crystal; space group; case; theory; remark; result
ScNiSb(110) on top of CuGaS2(110); -; -; r2SCAN+rVV10; -; "interface separation energy 1.38 J m⁻²; shortest distance across the interface 2.25 Å; interface dipole barrier -1.09 eV"
Fm-3m HoS(100) on P-4m2 InGaP2(112) [zincblende (110)], fit 3; -; -; r2SCAN+rVV10 with HSE06 band edges; "this method failed a lab check: a barrier's change between two metals on one substrate; 4f levels left out"; "electron Schottky barrier 1.10 eV; hole Schottky barrier 0.682 eV"
Ti2GaC(0001) on top of c-BN(100), fit 2; -; -; r2SCAN+rVV10; this method failed a lab check: work of separation; interface separation energy 5.69 J m⁻²
TaVO5(100) covered by ZnPdF6(01-12); -; -; r2SCAN+rVV10 with HSE06 band edges; -; "valence-band offset (ZnPdF6 minus TaVO5) -1.49 eV; conduction-band offset (ZnPdF6 minus TaVO5) -1.08 eV"
Sn(100) on top of ScPd3(100), fit 3; -; -; r2SCAN+rVV10; -; "interface separation energy 3.04 J m⁻²; shortest distance across the interface 2.63 Å; work function difference (Sn minus ScPd3) -0.551 eV"
TiN(100) on top of AlP(110); -; -; r2SCAN+rVV10; this method failed a lab check: work of separation; interface separation energy 0.738 J m⁻²
P-3m1 Sb2Te(0001) on P4/nmm CaHCl(001); -; -; r2SCAN+rVV10; this method failed a lab check: work of separation; interface separation energy 0.229 J m⁻²
V(100) on top of TiN(100), fit 2; -; -; r2SCAN+rVV10; -; "interface separation energy 2.71 J m⁻²; shortest distance across the interface 2.03 Å; work function difference (V minus TiN) 0.945 eV"
a-HfO2/Be3Zr interface; -; -; r2SCAN; "a learned potential made the glass; this method failed a lab check: effective work function on HfO₂"; EWF 3.60 eV
CaSO4(001) on top of GaP(110); -; -; r2SCAN+rVV10; -; "interface separation energy 0.189 J m⁻²; shortest distance across the interface 2.82 Å; interface dipole barrier -0.0183 eV"
P63/mmc Cd(0001) on I-42d AgGaS2(103); -; -; r2SCAN+rVV10; this method failed a lab check: work of separation; interface separation energy 0.756 J m⁻²
ZrSeS on BiOI; -; -; r2SCAN+rVV10 with HSE06 band edges; this method failed a lab check: barrier for holes; valence-band offset (BiOI minus ZrSeS) -0.531 eV
P213 CoSi(111) on Immm Ti3B4(001), fit 2; -; -; r2SCAN+rVV10; -; "interface separation energy 4.31 J m⁻²; shortest distance across the interface 2.23 Å; work function difference (CoSi minus Ti3B4) 1.10 eV"
hexagonal NbN(10-11) on top of Ba3V2O8(0001), fit 3; -; -; r2SCAN+rVV10; -; "shortest distance across the interface 1.99 Å; interface dipole barrier 3.05 eV"
HgCdTe2(001) [zincblende (100)] on top of CdTe(100); -; -; r2SCAN+rVV10; -; "interface separation energy 0.677 J m⁻²; shortest distance across the interface 2.82 Å; interface dipole barrier -0.0560 eV"
I41/amd Sn(101) on P-62m Pd2Ge(10-10), fit 2; -; -; r2SCAN+rVV10; -; "interface separation energy 2.09 J m⁻²; shortest distance across the interface 2.65 Å; work function difference (Sn minus Pd2Ge) -0.467 eV"
cubic GeTe(100) covered by PdS(001); -; -; r2SCAN+rVV10 with HSE06 band edges; -; "valence-band offset (PdS minus GeTe) -1.37 eV; conduction-band offset (PdS minus GeTe) -0.773 eV"
R-3m CaCN2(01-12) on P3121 Te(10-10); -; -; r2SCAN+rVV10 with HSE06 band edges; -; "valence-band offset (CaCN2 minus Te) -1.05 eV; conduction-band offset (CaCN2 minus Te) 3.39 eV"
monolayer PtTe2 on Bi(0001); -; -; r2SCAN+rVV10 with HSE06 band edges; this method failed a lab check: a barrier's change between two contacts, against spectra; "electron Schottky barrier 0.445 eV; hole Schottky barrier 0.206 eV"
Fm-3m Ni(110) on Fm-3m Cu(110), fit 3; -; -; r2SCAN+rVV10; -; "interface separation energy 4.82 J m⁻²; shortest distance across the interface 2.43 Å; work function difference (Ni minus Cu) -0.210 eV"
Pnma K2SO4(001) on Fd-3m Si(110); -; -; r2SCAN+rVV10 with HSE06 band edges; -; "valence-band offset (K2SO4 minus Si) -4.07 eV; conduction-band offset (K2SO4 minus Si) 2.40 eV"
Nb(110) on top of ferroelectric orthorhombic HfO2(110), fit 3; -; -; r2SCAN+rVV10; this method failed a lab check: work of separation; interface separation energy 2.31 J m⁻²
Co2Si(001) on top of LaRh2(111); -; -; r2SCAN+rVV10; -; "interface separation energy 3.12 J m⁻²; shortest distance across the interface 2.32 Å; work function difference (Co2Si minus LaRh2) 1.68 eV"
hexagonal MoTe2(0001) covered by Pb3O4(110); -; -; r2SCAN+rVV10 with HSE06 band edges; -; "valence-band offset (Pb3O4 minus MoTe2) -0.516 eV; conduction-band offset (Pb3O4 minus MoTe2) 0.0176 eV"
VCo4Ga3; I4/mmm, no. 139; -; r2SCAN; -; "ρ 8.77 g/cm³; energy relative to competing phases 5 meV/atom; cohesive energy per atom 4.26 eV per atom; D(E_F) 0.48 per eV per atom"
CaF2(110) (fluorite structure)/Os(0001) interface; -; -; r2SCAN+rVV10; this method failed a lab check: a work of adhesion's change between two substrates; "work of interfacial separation per unit area 0.560 J m⁻²; adhesion work (no more than twice the surface energy of the metal) 0.559 J m⁻²; contact angle θ 148 degrees"
BeAl2O4(010) covered by GeSe(100), fit 2; -; -; r2SCAN+rVV10 with HSE06 band edges; -; "valence-band offset (GeSe minus BeAl2O4) 3.99 eV; conduction-band offset (GeSe minus BeAl2O4) -3.08 eV"
Mg(10-10) on top of V5Si3(101); -; -; r2SCAN+rVV10; -; "interface separation energy 2.33 J m⁻²; shortest distance across the interface 2.58 Å; work function difference (Mg minus V5Si3) -0.694 eV"
LaTaO4(001) on top of CuInS2(110), fit 2; -; -; r2SCAN+rVV10; -; "interface separation energy 0.953 J m⁻²; shortest distance across the interface 2.05 Å; interface dipole barrier -1.66 eV"
Ga0.875In0.125As/In0.8125Al0.125Ga0.0625P heterojunction, (001) orientation, at the in-plane lattice constant of InP; -; -; HSE06 + SOC; -; "conduction-band offset (In0.8125Al0.125Ga0.0625P minus Ga0.875In0.125As) 0.357 eV; valence-band offset (Ga0.875In0.125As minus In0.8125Al0.125Ga0.0625P) 0.584 eV; calculated band gap of Ga0.875In0.125As 0.616 eV; calculated band gap of In0.8125Al0.125Ga0.0625P 1.56 eV"
KBiF4; P4/mmm; (101) surface; r2SCAN; -; γ_surf 0.27 J m⁻²
Pm-3m TiRu(111) on P63mc CdS(0001)A, fit 3; -; -; r2SCAN+rVV10; -; "shortest distance across the interface 2.35 Å; interface dipole barrier -0.0907 eV"